DFT results

MACE-MPA-0 (machine-learned potential) predicts that orthorhombic BaSrZrTiO6 (No. 25) ((001)-plane biaxial strain: +4.5%) has an elastic strain energy of 46.01 meV per atom and an average in-plane stress (tensile positive) of 10.83 GPa.

PET-OMat-S (machine-learned potential) predicts that orthorhombic Cd3Mg4O7 (No. 44) (ε_[010] = +0.5%, uniaxial) has an elastic strain energy of 0.098 meV per atom and a longitudinal stress in uniaxial tension (+) or compression (−) of 0.456 GPa.

PBEsol gives rhombohedral Cd5SeTe4 (No. 160) ((0001)-plane biaxial strain: -3.6%) an elastic strain energy of 21.31 meV per atom and an average in-plane stress (tensile positive) of -2.817 GPa.

PET-OMat-S (machine-learned potential) predicts that HfNbV2O8 (C2/m) (+2.4% biaxial strain in the (100) plane) has an elastic strain energy of 11.54 meV per atom and an average in-plane stress (tensile positive) of 6.597 GPa.

PET-OMAD-S (machine-learned potential) predicts that orthorhombic Nb2AsP (No. 44) ((001)-plane biaxial strain: +2%) has an elastic strain energy of 11.82 meV per atom and an average in-plane stress (tensile positive) of 5.774 GPa.

GFN1-xTB (tight binding) gives monoclinic Si4Ge3Sn (No. 8) (uniaxial [010] strain of +2.4%, laterally clamped) an elastic strain energy of 5.352 meV per atom and a longitudinal stress in uniaxial tension (+) or compression (−) of 2.895 GPa.

PET-OMat-S+D3(BJ) (machine-learned potential) gives rhombohedral Bi2Te2Se (No. 166) ((0001) plane strained biaxially by -3%, remaining dimensions unchanged) an elastic strain energy of 19.57 meV per atom and an average in-plane stress (tensile positive) of -3.472 GPa.

MACE-MPA-0 (machine-learned potential) predicts that orthorhombic TiWO5 (No. 31) (+2.25% shear, axes [010] and [100]) has an elastic strain energy of 1.336 meV per atom and a shear stress σ_s of 1.387 GPa.